Calculated properties

PET-OMat-S (machine-learned potential) gives ordered ZnSe<sub>0.5</sub>Te<sub>0.5</sub> (P3m1) an atomic volume of 27 Å³ per atom. DFT-PBE gives CrNiP (Pnma) an atomic volume of 12 Å³ per atom. DFT-PBEsol gives PdCs2I6 (I4/mmm) (-1% biaxial strain in the (001) plane) a strain along the (001) plane normal of 0.238 %. AM05 predicts that the manganese iron fluoride Mn<sub>3</sub>FeF<sub>8</sub> (P2/m) has a magnetic moment of 0.1 μB/atom. DFT-PBE predicts that infinite-layer CaCuO<sub>2</sub> ((001) in-plane biaxial strain of +3.6%) has an atomic volume of 13 Å³ per atom. HSE06+D3(BJ) gives a sheet of InGaSe2 (-0.75% biaxial strain in its plane) (remark: doubtful) a VBM depth below vacuum of 6.3 eV. DFT-PBE gives MnSO<sub>4</sub> (Cmcm) (under biaxial strain of +1.5% in the (100) plane, other dimensions fixed) a mean NN distance of 1.591 Å, a shortest S–neighbor distance in the first coordination shell of 1.476 Å and a d<sub>max</sub> from S to its first coordination shell of 1.513 Å. SevenNet-l3i5 (machine-learned potential) predicts that B2 RuAl (Pm-3m) (+2.4% uniaxial strain along [001]) (remark: without LO-TO splitting) has a highest Γ-point phonon frequency of 237 cm^-1. HSE06@PBE gives a freestanding sheet of tin platinum sulfide SnPtS<sub>4</sub> a VBM depth below vacuum of 6.7 eV. DFT-PBEsol gives the Y-In compound YIn<sub>3</sub> (Pm-3m) (under an applied pressure of 10 GPa) (remark: doubtful) an average v<sub>F</sub> of 6.604 10⁵ m/s. PBE+D3(BJ) gives Nb2Re2Se7Te (Pm) (-1.5% biaxial strain in the (001) plane) an electronic DOS in a window of about ±0.4 eV centered on the Fermi energy of 0.509 states/eV per atom, a strain-induced change in total energy of 5.990 meV per atom and a half-trace of the in-plane stress tensor (compression negative) of -3.044 GPa. PBE+D3 predicts that the gallium aluminum nitride GaAl<sub>2</sub>N<sub>3</sub> (P3m1) (+2% strain applied along the [0001] axis) (remark: doubtful) has a hole effective mass (harmonic mean over directions) of 0.562 m_0. PBE+U predicts that EuAlO2Br (C2/m) has a maximum spin magnetic moment on a single atom of 6.740 μB. AM05 gives the zinc cadmium tin oxide Zn<sub>3</sub>CdSn<sub>2</sub>O<sub>8</sub> (Pm) a calculated minimum direct band gap of 0.745 eV. PBE+D3(BJ) predicts that ZnPbO3 (C2/m) has a crystallographic density D<sub>x</sub> of 7.635 g/cc, a mean NN distance of 2.042 Å, a lattice parameter along the a axis of 15.59 Å, a unit-cell edge length b of 3.395 Å, a c-axis length of 5.477 Å and a β (conventional cell) of 105.8 deg. DFT-PBEsol predicts that monoclinic Na<sub>2</sub>CO<sub>3</sub> ((001) in-plane biaxial strain of -1.5%) has a strain-induced change in total energy of 1.901 meV per atom and a half-trace of the in-plane stress tensor (compression negative) of -1.774 GPa.